Within LDA, the PbSnS2(11-20) surface (R-3m, #166) (slab thickness = 4.2 Å) is found to have an electron affinity of 3.46 eV.